r2SCAN ΔSCF on r2SCAN+rVV10 geometries run on hydroxylated wurtzite ZnO(0001) surface with 5.6 OH per nm² in bridge sites, surface Zn atom (bonded to 3 O, and to C and Zn of the adsorbate; 1.2 Å below the adsorbate-free surface's top heavy atom) beside intact adsorbed ZnEt2, coverage = 0.92/nm2 (remark: its lab check passed, but had no case like this; the slab has an unscreened polarization field; the slab's own field lowers the top's lines by roughly 0.2 eV against the substrate's; its calibration, in a metal, may not carry over; at best metastable, as a reacted form is lower; a bond of the surface opens) finished: Zn 2p3/2 core-level binding energy (CLBE, from the surface's pre-adsorption vacuum level, aligned to one measured peak) = 1024.75 eV
transition-state theory on r2SCAN+rVV10 run on low-density non-crystalline SiO2, reaction Si-O + NH3 → Si-NH2 + H-O of one molecule with one Si-O bond, breaking one 1.63 Å bond picked so that both TS and product lie low in energy, where the target Si has 4 bonds to O and the outgoing O has 2 to Si meeting at 160° (remark: not checked against measurements; the glass is a bond-switching model; no tunnelling or back reaction) finished: pre-exponential factor including the ZPE term at 25 °C (log10 of the value in s⁻¹) = 13.9, intrinsic rate constant at 400 °C with the molecule in place at the bond (log10 of the value in s⁻¹) = 2.6, log10 of the reaction rate per bond in s⁻¹ at 400 °C, in equilibrium with the gas at 1 bar = 0.1, pre-exponential factor including the ZPE term at 400 °C (log10 of the value in s⁻¹) = 13.2, intrinsic rate constant at 900 °C with the molecule in place at the bond (log10 of the value in s⁻¹) = 7.0, log10 of the reaction rate per bond in s⁻¹ at 900 °C, in equilibrium with the gas at 1 bar = 2.2
LAK on r2SCAN geometries run on amorphous In-Zn oxide (In:Zn = 2:1), In atom (neighbours O at 2.07, 2.11, 2.21 and 2.24 Å; H at 1.75 Å; nearest metal Zn at 3.25 Å; 1.75 Å from the defect) at an O vacancy holding two H (charge 0; as two H on metals; the missing O was bonded to 4 In; nearest metals In at 2.1 Å, In at 2.3 Å, In at 2.4 Å, In at 2.8 Å and Zn at 3.7 Å) (remark: such values missed their lab check, which had only other elements; a learned potential made the glass) finished: ¹¹⁵In NMR quadrupolar coupling parameter C_Q = -212 MHz, quadrupolar asymmetry = 0.78
HSE06 ΔSCF on r2SCAN geometries run on a-In–Ga–Zn–O with cation ratio In:Ga:Zn = 1:1:4, random atom, defectless (remark: not checked against measurements; a learned potential made the glass) finished: mean shift in Ga 2p core-electron binding energy (ΔCEBE) across 12 sites, measured from the gallium average in the defect-free film = 0.00 eV, lowest of 12 site-resolved gallium 2p binding-energy shifts, with the gallium mean in the defect-free film taken as zero = -0.42 eV, shift in Ga 2p core-electron binding energy (ΔCEBE) from the Ga average of the film without defects, maximum of 12 sites = 0.47 eV, intersite spread in the chemical shift of the Ga 2p photoelectron binding energy (1σ, 12 sites) = 0.26 eV, mean shift in In 3d core-electron binding energy (ΔCEBE) across 12 sites, measured from the indium average in the defect-free film = -0.05 eV, lowest of 12 site-resolved indium 3d binding-energy shifts, with the indium mean in the defect-free film taken as zero = -0.32 eV
r2SCAN-D4/SMD//B3LYP-D4 run on Si–H bond breaking in the silicon cluster model SiH2(SiH3)–H by the OH⁻ anion and N(CH3)4⁺ cation in aqueous solution, 3 more waters included explicitly, 1 mol dm⁻³ etchant with its components already associated, proceeds associatively (remark: this method missed its lab check) finished: Gibbs energy change ΔG for forming the prereaction complex from the separated reactants at 25 °C = 28.7 kJ mol⁻¹, relative Gibbs energy of TS1 (Si-O formation, 25 °C, separated reactants taken as zero) = 46.8 kJ mol⁻¹, free energy ΔG of the reaction intermediate referenced to infinitely separated reactants (adduct, 25 °C) = 33.5 kJ mol⁻¹, G(TS2) − G(separated reactants) for the Si–H bond-breaking and H-transfer step at 25 °C = 53.8 kJ mol⁻¹, product-complex free energy at 25 °C, referenced to the free reactants = -62.6 kJ mol⁻¹
r2SCAN with semicore states run on non-crystalline In-Zn oxide of metal composition In:Zn = 5:1, O atom (bonded to 3 In and 1 Zn at 2.01 to 2.50 Å), pristine, quenched model 7 (remark: such values missed their lab check; a learned potential made the glass) finished: ¹⁷O quadrupolar coupling constant C_Q = 2.81 MHz
PBEsol ΔSCF on r2SCAN+rVV10 geometries run on clean Cu(111), surface Cu atom (bonded to 9 Cu, and to 2 C of the adsorbate; 0.2 Å above the adsorbate-free surface's top heavy atom) beside the adsorbed product of the step C5H5* → C5H4* + H* (earlier: Cp is adsorbed alone), coverage = 1.14/nm2 (remark: its lab check passed, but had no case like this; the product may have lower forms) finished: Cu 2p3/2 BE (vs. EF, one-point calibration to experiment) = 932.58 eV, Cu 2p3/2 binding energy shift relative to the substrate peak = -0.24 eV
r2SCAN run on dititanium nitride in P4_2/mnm, no. 136, interstitial Re atom (Re_i) (remark: not checked against measurements; a lower, disordered structure isn't counted) finished: dissolution energy of Re, referenced to bulk Re = 6.02 eV
LDA on r2SCAN+rVV10 geometries run on a shorted capacitor of wurtzite Al0.67Sc0.33N (0001) between Pt(111) electrodes, 8 cation planes thick, ordered alloy with zigzag chains of the rarer cation, fcc Pt strained to fit the film, abrupt single-domain model, with Ru in place of the metal of the electrode's first plane at its top interface (remark: not checked against measurements; an electrode reconstructed; such voltages were far off in lab checks, mostly with the wrong sign) finished: top-minus-bottom electron barrier asymmetry at D = 0, expressed as a voltage = -0.28 V
LAK on r2SCAN geometries run on amorphous In-Ga oxide (In:Ga = 1:5), Ga atom (bonded to 4 O at 1.83 to 1.97 Å), defect-free, quenched sample 7 (remark: such values missed their lab check; a learned potential made the glass; the sign means little, as η is near 1) finished: ⁷¹Ga quadrupolar coupling constant C_Q = 12.9 MHz
optB88-vdW//rev-vdW-DF2 run on Al(Me-amd)(CH3)/RuAl(110) (Al/Ru termination), Me-amd: N,N'-dimethylacetamidinate (remark: the same calculation in rev-vdW-DF2 missed its lab check) finished: formation energy relative to Al(s), CH4(g), NH3(g) and H2(g) = 1.68 eV
optB88-vdW//rev-vdW-DF2 run on CF adsorbed on the Ir(100) surface (remark: the same calculation in rev-vdW-DF2 missed its lab check) finished: E_form (ref. CH4(g), HF(g), H2(g)) = 0.96 eV
PBEsol on HSE06 geometries run on monoclinic zirconia in P2_1/c, no. 14, substitutional Mg on the Zr site adjacent to substitutional Ta on the Zr site (MgZr–TaZr), charge -2, spin 1/2, about C1 symmetry, nucleus: Zr with 7 O at 1.98 to 2.37 Å, 3.87 Å from the atom with the most spin (remark: hardly checked against measurements for such a metal; the isotropic part lacks core polarization) finished: ⁹¹Zr dipolar hyperfine term T (A∥ = a_iso + 2T) = 1.94 MHz
G0W0@ωB97X-D3(BJ)//ωB97X-D3(BJ) run on gaseous Co(CF3)(CO)4, name: tetracarbonyl(trifluoromethyl)cobalt (remark: not checked against measurements) finished: negative of the energy of occupied level 13 relative to vacuum, counted from the highest, degenerate levels grouped = 19.2 eV, negative of the energy of occupied level 14 relative to vacuum, counted from the highest, degenerate levels grouped = 19.7 eV, negative of the energy of occupied level 15 relative to vacuum, counted from the highest, degenerate levels grouped = 20.5 eV, negative of the energy of occupied level 16 relative to vacuum, counted from the highest, degenerate levels grouped = 22.6 eV, negative of the energy of occupied level 17 relative to vacuum, counted from the highest, degenerate levels grouped = 35.7 eV, negative of the energy of occupied level 18 relative to vacuum, counted from the highest, degenerate levels grouped = 37.2 eV
r2SCAN run on HfO2 in Pca21, C on O's site next to C on O's site, charge 0, at a 4-fold site of O, C1 symmetry, atom: one of the defect's two C, with 1 C and 4 Hf as neighbours finished: ωE (stiffest axis, all other atoms clamped) = 1024 cm⁻¹, Einstein wavenumber along the intermediate principal axis (all other atoms fixed) = 742 cm⁻¹, lowest vibrational wavenumber from the single-atom partial Hessian (all other atoms frozen) = 430 cm⁻¹
HSE06 run on HfSiO4 in I41/amd, Fe on Hf's site, in its lowest form at each charge (remark: the supercell may bias an open shell's anisotropy; not checked against measurements) finished: ε(-1/-2) − E_VBM at ΔV/V = -1.5% (hydrostatic) = 4.176 eV, ε(-1/-2) − E_VBM at ΔV/V = +1.5% (hydrostatic) = 3.860 eV, Fermi level above EV at which the stable charge state changes between -1 and -2, with -2% biaxial strain in the (001) plane = 4.310 eV, Fermi level above EV at which the stable charge state changes between -1 and -2, with +2% biaxial strain in the (001) plane = 3.737 eV, CTL (-1/-2) from the valence band edge at -1% strain, [100] uniaxial loading, most favourable orientation = 4.087 eV, CTL (-1/-2) from the valence band edge at +1% strain, [100] uniaxial loading, most favourable orientation = 3.950 eV